Simulation summary

r2SCAN predicts that TaMo2Cr (space group P4mm) has a reflectance (450 nm) of 59 %, a reflectance (550 nm) of 57 %, a reflectance (633 nm) of 58 % and a reflectance (650 nm) of 58 %. r2SCAN predicts that Sr₂Pd₆InSi (space group #12) has a nearest neighbours (Pd–Si) of 2.35 Å, a nearest neighbours (Pd–In) of 2.68 Å and a nearest neighbours (Sr–Pd) of 3.17 Å. r2SCAN predicts that Ba₃BN₃ (space group #123) has a nearest neighbours (B–N) of 1.35 Å and a nearest neighbours (Ba–N) of 2.51 Å. r2SCAN+rVV10 predicts that NaCa2ScCl8 (space group P2/m) has an electron density of states mass of 16 m_e, an effective density of conduction states at 300 K of 1.6e+21 per cm³, a distance to the next conduction band of 0.00 eV, a hole mass of 8.5 m_e, a hole density of states mass of 11 m_e and an effective density of valence states at 300 K of 8.9e+20 per cm³. r2SCAN+rVV10 shifted to the HSE06 gap predicts that Rb₃Cd₂Br₃Cl₄ (space group #71) has an onset of direct absorption at 1 per μm of 3.63 eV, a computed onset above band gap of 0.51 eV, an onset of direct absorption at 10 per μm of 5.43 eV, a direct absorption at 589 nm of 0.00 per μm and an efficiency of an ideal solar cell 0.5 μm thick by direct absorption of 0.6 %. r2SCAN+rVV10 predicts that DyPaS₄ (space group #10) has a hole density of states mass of 2.0 m_e, an effective density of valence states at 300 K of 6.9e+19 per cm³ and a distance to the next valence band of 0.49 eV. r2SCAN+rVV10 predicts that C₁₃H₁₅NO₅S (space group #2) has a field gradient Vzz (N) of -11.5 ×10²¹ V/m², a field gradient's asymmetry (N) of 0.08, a quadrupole coupling size (N) of 5.67 MHz, a highest NQR line (N) of 4.37 MHz, a field gradient Vzz (S) of 3.90 ×10²¹ V/m² and a field gradient's asymmetry (S) of 0.08. r2SCAN gives TaVGe (space group #189) a sizes of spin moments (with spin-orbit coupling, Ta) of 0.17 μB, a sizes of spin moments (with spin-orbit coupling, V) of 1.27 μB and a net spin moment (with spin-orbit coupling) of 1.27 μB per formula unit. r2SCAN+rVV10 predicts that CsYSnI₆ (space group #149) has a formation energy of -1.27 eV per atom. r2SCAN gives YPd₇Te₂ (space group #139) a bulk modulus of 122 GPa. r2SCAN+rVV10 predicts that C₁₃H₁₁ClN₂O₂ (space group #2) has a hole mass (at 5° from a) of 0.95 m_e, a hole mass (at 29° from [01−1]) of 4.0 m_e and a hole mass (at 10° from [1−1−1]) of 36 m_e. r2SCAN gives CrCo₂Ru (space group #123) a field gradient Vzz (Cr) of 0.58 ×10²¹ V/m², a field gradient's asymmetry (Cr) of 0.00, a quadrupole coupling size (Cr) of 2.09 MHz, a highest NQR line (Cr) of 1.05 MHz, a field gradient Vzz (Co) of -1.53 ×10²¹ V/m² and a field gradient's asymmetry (Co) of 0.71. r2SCAN gives CuCrGeS₄ (space group #74) a magnetic moment of 0.00 μB per atom. r2SCAN gives Ca₃InGa₃ (space group #12) a resistivity times mean free path along worst axis of 38.8 ×10⁻¹⁶ Ω m². r2SCAN predicts that La₂RhPd₃Sn₂ (space group #156) has a formation energy of -0.85 eV per atom. r2SCAN predicts that HfZrBiP (space group P63mc) has a states at Fermi level with spin-orbit coupling of 0.22 per eV per atom.